Calculated properties

formula	space group	method	theoretical VBM–CBM gap [eV]
B₂AlN₃	Imm2, #44	HSE06@PBE	4.38